First-principles data

According to hybrid DFT (HSE06), orthorhombic LaNiSn2 (Cmcm) (r2SCAN-optimized geometry with lattice parameters a < c < b) has a ballistic conductance per area (across the (001) plane) of 0.456 ×10¹⁵ S/m², a ballistic conductance per area (across the (100) plane) of 0.429 ×10¹⁵ S/m², a ballistic conductance per area (across the (010) plane) of 0.354 ×10¹⁵ S/m², a ballistic conductance per area (across the (110) plane) of 0.430 ×10¹⁵ S/m², a ballistic conductance per area (across the (101) plane) of 0.438 ×10¹⁵ S/m² and a ballistic conductance per area (across the (011) plane) of 0.455 ×10¹⁵ S/m².

According to r²SCAN+rVV10, a surface Ru atom (bonded to O and 9 Ru, and to Cl of the adsorbate; 1.1 Å below the adsorbate-free surface's top heavy atom; one of 4 alike) beside reacted Si2Cl6 (split into Cl4Si2 (on O and Ru) and 2 × Cl (on Ru)) on (2×2)-O/Ru(0001) (0.25 ML, hcp hollow) (adsorbed at a surface density of 0.99 × 10¹⁴ per cm²) (remark: other products may be lower) has a bond length Ru-O of 2.00 Å, a shortest bond length Ru-Ru of 2.57 Å, a longest bond length Ru-Ru of 2.86 Å and a bond length Ru-Cl (to the adsorbate) of 2.48 Å.

At the harmonic transition-state theory on optB88-vdW//rev-vdW-DF2 level, the reaction Si2H6* + Cl* → SiH3SiH2* + HCl* on Si-terminated hexagonal MoSi2(10-11) (remark: the same calculation in rev-vdW-DF2 missed its lab check on barriers) shows a log10 of the forward rate constant in s⁻¹ (200 °C, per site at unit coverages) of -6.3, a log10 of the forward rate constant in s⁻¹ (300 °C, per site at unit coverages) of -3.0 and a log10 of the forward rate constant in s⁻¹ (400 °C, per site at unit coverages) of -0.7.

According to rev-vdW-DF2//r²SCAN+rVV10, RuO4 adsorbed on a full inhibitor layer of butyl(dimethylamino)dimethylsilane (bound by SiMe2(nBu)(NMe2) + H* → SiC6H15* + C2H7N; 2.1 per nm²) on a-SiO2 with an OH site density of 4.1 sites/nm² (1.45 nm² surface unit cell) (remark: not checked against measurements; one patch of a glass that a learned potential made; the slab has a lower form) has a molecular adsorption energy (negative if bound) of -0.49 eV.

At the HSE06 (partly with r²SCAN force constants) + T-matrix and Boltzmann transport level, Y on C's site in 4H-SiC (P63mc) (4H polytype, quasi-cubic (k) C site, charge +2, 1 unpaired electron, Y relaxed off the site, no free-carrier scattering, averaged over directions) (remark: the same calculation in r2SCAN missed its lab check on dopants that give free carriers; the defect's scattering is probably a little low; leaves out scattering by the defect's spin or reorientation; from a small supercell, whose images affect the defect strongly) shows a threshold defect concentration (lowering the lattice thermal conductivity at 300 K by 10%) of 1.1e+18 cm⁻³ and a threshold defect concentration (lowering the lattice thermal conductivity at 300 K by 50%) of 1.8e+19 cm⁻³.

At the DFT (r2SCAN) level, an O atom (bonded to 1 Ga and 3 Zn; 3.25 Å from the defect) at an O vacancy (charge 0; the missing O was bonded to 1 In, 1 Ga and 2 Zn; nearest metals In at 1.6 Å, Zn at 1.8 Å, Ga at 2.3 Å, Zn at 2.8 Å and Ga at 3.4 Å) in a-InGaZnO4 obtained at a quenching rate of 270 K ps⁻¹ (remark: such values missed their lab check; a learned potential made the glass) shows a quadrupole coupling C_Q of ¹⁷O of -3.46 MHz and a field-gradient asymmetry η of 0.45.

At the ωB97M-V//ωB97X-D3(BJ) level, the gas-phase dissociative electron attachment e⁻ + isoprene → CH3C(CH2)CHCH⁻ + H (parent molecule: 2-methyl-1,3-butadiene) (remark: not checked against measurements) shows a thermochemical threshold energy at 0 K of 3.59 eV.

According to DFT (r2SCAN), a free-standing 0.83 nm diameter [001] nanowire of CuAl2 (I4/mcm) (18 atoms per repeat, as Al12Cu6) has a mean change in bond length on relaxing from the ideal cut of -1.0 % and a largest distance between nuclei across the wire of 7.1 Å.

At the DFT (r2SCAN) level, a-HfO2/a-In3GaZn2O8 interface with a nearby oxygen vacancy (0.1 Å into the amorphous HfO2 from interface 1, total charge +2, reaction: H in the O vacancy + H on a nearby anion → the vacancy + H2) (remark: one path at one site in one model; not checked against measurements) shows a forward barrier of 0.46 eV.

According to r²SCAN+rVV10, Ir/Ir(111), single adatom at a B-type step with alternating Ir and Ag edge atoms (remark: the adatom is metastable, as it's lower once it enters or rearranges the surface; the added element's arrangement is assumed) has an energy at the step's foot relative to the terrace of -0.944 eV.

At the HISS level, C in place of O near the interface of amorphous SiO2 atop amorphous InGaZnO4 in model 2 (z = 2.0 Å into amorphous InGaZnO4, with z = 0 at interface 1) (remark: one site in one model; shallow levels aren't counted; includes a wider rearrangement of the stack) shows a stable charge with the Fermi level at the VBM of amorphous InGaZnO4 of 4 e and a stable charge with the Fermi level at the CBM of amorphous InGaZnO4 of 0.00 e.

According to scalar-relativistic MP2, an isolated pair of neutral Ca and Mn atoms (lowest electronic state found, head-on collision, by centre-of-mass energy) (remark: not checked against measurements) has a distance of closest approach (at 100 eV) of 0.905 Å, a distance of closest approach (at 300 eV) of 0.694 Å, a distance of closest approach (at 1000 eV) of 0.4941 Å and a distance of closest approach (at 3000 eV) of 0.3303 Å.

At the r²SCAN+rVV10 level, the reaction AsH2* + H* → AsH* + H2(g) (elimination from an adsorbed fragment; the group's H leaves with the other site's H) at the two atoms of one dimer (Ge-AsH2 and Ge-H) on otherwise H-terminated Si(001)-(2×1) (surface cell area 2.36 nm²) (remark: not checked against measurements; the path's product lies well above the lowest) shows a reaction energy (to the adsorbed products, before desorption) of 1.74 eV.

According to PBE0-D3(BJ)//ωB97X-D3(BJ), gaseous SnEt2 (name: diethyltin) (remark: not checked against measurements) has a vertical ionization energy of 7.59 eV, an adiabatic ionization energy of 7.24 eV, a vertical electron affinity of 0.76 eV, an adiabatic electron affinity of 0.86 eV and an anion vertical detachment energy of 0.90 eV.

According to HSE06 on r²SCAN geometries, a Zn atom (bonded to 4 O; 3.28 Å from the defect) at interstitial H (charge -1; as a hydroxyl; nearest metals Zn at 2.3 Å, Ga at 2.3 Å, Ga at 2.5 Å, Ga at 3.2 Å and Zn at 3.3 Å) in amorphous Ga-Zn oxide (Ga:Zn = 1:1) (remark: such values missed their lab check; a learned potential made the glass; it may ionize in a larger cell; metals trap two of the electrons, and in HSE06 such forms are almost never as stable as charge +1; includes a lasting rearrangement of the glass) has a quadrupole coupling C_Q of ⁶⁷Zn of -4.0 MHz.

According to r²SCAN+rVV10 on rev-vdW-DF2 geometries, an ordered monolayer of the thiol C4H10S (R-SH → RS* + ½ H2, R = butyl) on adsorbate-free Co(0001) surface (Γ = 4.76 molecules nm⁻², 1/cell) (remark: not checked against measurements) has a reaction energy per molecule (from the uncoated surface and the gas, negative if favourable) of -1.95 eV and a work function of the uncoated surface of 5.10 eV.

According to r²SCAN on r²SCAN+rVV10 geometries, a C atom (bonded to H and 2 C; one of 3 alike) of intact adsorbed pyridine on bare NiAl(110) surface (adsorbed at a surface density of 1.08 × 10¹⁴ per cm²) has a Bader charge of C (ground state) of -0.08 e and a range of the initial-state C 1s shifts over the like atoms (highest less lowest) of 0.32 eV.

At the r²SCAN (VASP) level, L12 LaSn3 (Pm-3m) (remark: not checked against measurements; the lattice has imaginary phonons at 295 K in one or more functionals) shows a Fermi surface area summed over both spins of 33.6 Å⁻², a mean Fermi velocity of 9.44 ×10⁵ m/s and a density of states at the Fermi level of 0.698 states/(eV atom).

At the r²SCAN+rVV10 level, an O atom (bonded to H and S) of intact adsorbed MeSO3H on bare Mo(110) slab (adsorbed at a surface density of 0.89 × 10¹⁴ per cm²) (remark: at best metastable, as a reacted form is lower) shows a bond length O-H of 1.04 Å, a bond length O-S of 1.55 Å and a height above the adsorbate-free surface's top heavy atom of 3.1 Å.

At the rev-vdW-DF2 level, the elementary step AlH(CH3)Cl* → AlH(CH3)* + Cl* on the Al-terminated (110) surface of γ-TiAl shows a Al-Cl distance in the transition state (breaking bond) of 3.12 Å, a magnitude of the transition state's imaginary frequency (rigid slab) of 63 cm-1, a net Bader charge on the adsorbate in the transition state of -1.33 e and a zero-point correction to the forward barrier of -0.01 eV.

At the transition-state theory on ωB97M-V//r²SCAN+rVV10 level, the reaction O-H* + Ru(tmm)(CO)3 → O-Ru(CO)3(tmm·H)* (Ru(tmm)(CO)3 = tricarbonyl(trimethylenemethane)ruthenium) at a full inhibitor layer of trimethoxy(propyl)silane (bound by Si(nPr)(OMe)3 + H* → SiC5H13O2* + CH4O; 2.5 per nm²) on a-HfO2 with an OH site density of 6.7 sites/nm² (at a gas pressure of 10 Pa, in a 1.19 nm² simulation cell) (remark: not checked against measurements; from a constrained structure, not a true saddle; one patch of a glass that a learned potential made; with estimated vibrations) shows a log10 of the rate constant of the reaction from the adsorbed state in s⁻¹ (250 °C) of -27.7.

According to rev-vdW-DF2, the reaction HMe-amd* → Me-amd* + H* on Al/Rh-terminated RhAl(110) (HMe-amd: N,N'-dimethylacetamidine, Me-amd: N,N'-dimethylacetamidinate) (remark: this method missed its lab check) has an activation barrier from the adsorbed reactant of 0.43 eV and an energy of the transition state relative to the gas-phase reactant of -0.96 eV.

At the B3LYP-D4/C-PCM with no outer waters level, aqueous [Zr(C10H12N2O8)(H2O)2] (dodecahedral, singlet, ligand bound by 2 amine N and 4 carboxyl O; ligand, in any protonation state: ethylenediaminetetraacetate) shows a highest harmonic wavenumber of 3817 cm-1.

According to HSE06 on r²SCAN geometries, a Ga atom (bonded to 4 O; 3.03 Å from the defect) at interstitial H (charge -1; as H on metal; nearest metals Ga at 1.6 Å, In at 2.4 Å, Zn at 2.9 Å, Ga at 2.9 Å and Ga at 3.0 Å) in amorphous oxide with a metal composition of In:Ga:Zn = 1:3:6 (remark: such values missed their lab check; a learned potential made the glass; usually not the lowest form at this charge) has a quadrupole coupling C_Q of ⁷¹Ga of -29.4 MHz.

According to r²SCAN+rVV10 + harmonic transition-state theory on rescaled rev-vdW-DF2 geometries and vibrations, C out-diffusion at Al-terminated RuAl(100) (C coverage 1.4 nm⁻², lowest-energy subsurface site (depth ≤ 2.15 Å) → lowest-energy adsorption site) (remark: not checked against measurements) has a log10 of the rate constant in s⁻¹ (200 °C) of 1.4, a log10 of the rate constant in s⁻¹ (300 °C) of 3.5 and a log10 of the rate constant in s⁻¹ (400 °C) of 4.9.

At the r²SCAN+rVV10 level, atomic Cl adsorbed on W(110), with half a layer of O in threefold hollows (2×1) (coverage 0.88 per nm²) shows a shortest bond from adsorbate Cl to surface W of 2.47 Å.

According to LAK on r²SCAN geometries, an O atom (bonded to 2 In, 1 Ga and 1 Zn at 1.90 to 2.27 Å) in amorphous oxide with a metal composition of In:Ga:Zn = 4:1:1 (quenched structure 1, no defects) (remark: such values missed their lab check; a learned potential made the glass; the sign means little, as η is near 1) has a quadrupole coupling C_Q of ¹⁷O of -2.45 MHz.

At the r²SCAN+rVV10 with HSE06 band edges level, Co on Cd's site in wurtzite CdS (P63mc) (with the pure elements as reservoirs) (remark: not checked against measurements) shows a formation energy with Fermi level in mid gap of 0.81 eV and a most stable charge with Fermi level in mid gap of 0.00 e.

According to r²SCAN with a full core hole, an O atom (neighbours Zn at 1.98 Å (which has 4 O), Zn at 2.00 Å (4 O), In at 2.13 Å (6 O), Zn at 2.16 Å (5 O)) in amorphous oxide with a metal composition of In:Ga:Zn = 4:2:3 (quenched structure 4, no defects, broadening of 1 eV, energy axis shifted so the ZnO peak matches experiment) (remark: such values missed their lab check; a learned potential made the glass) has an onset of the O K-edge absorption (where the cross-section reaches 0.25 Mb) of 531.25 eV, a centroid of the O K-edge absorption (over 528 to 548 eV) of 538.59 eV, a peak energy of the O K-edge absorption (1st of 3 peaks) of 534.4 eV, a peak energy of the O K-edge absorption (2nd of 3 peaks) of 538.8 eV and a peak energy of the O K-edge absorption (3rd of 3 peaks) of 542.0 eV.

According to DFT (r2SCAN), the SnO2 (rutile) (112)[1-10] STGB (remark: from thin grains and few k-points, so it can be tenths of an eV off) has a computed band gap of 1.30 eV.

According to binary-encounter-Bethe (BEB) theory on Hartree-Fock orbitals with an ωB97M-V threshold, gaseous RhF3 (name: rhodium trifluoride) (remark: not checked against measurements; Hartree-Fock's electronic state may differ from DFT's) has an electron-impact ionization rate coefficient (Maxwellian electrons, kT = 2 eV) of 1.8e-17 m³/s, an electron-impact ionization rate coefficient (Maxwellian electrons, kT = 3 eV) of 2.8e-16 m³/s, an electron-impact ionization rate coefficient (Maxwellian electrons, kT = 5 eV) of 3.3e-15 m³/s and an electron-impact ionization rate coefficient (Maxwellian electrons, kT = 10 eV) of 2.7e-14 m³/s.

According to harmonic transition-state theory on optB88-vdW//rev-vdW-DF2, the reaction CFC(O)CCO* → CFCO* + CCO* on Cu(111) (remark: the same calculation in rev-vdW-DF2 missed its lab check on barriers) has a log10 of the forward rate constant in s⁻¹ (200 °C) of 7.3, a log10 of the forward rate constant in s⁻¹ (300 °C) of 8.3, a log10 of the forward rate constant in s⁻¹ (400 °C) of 9.1 and a log10 of the backward rate constant in s⁻¹ (300 °C, per site at unit coverages) of 9.0.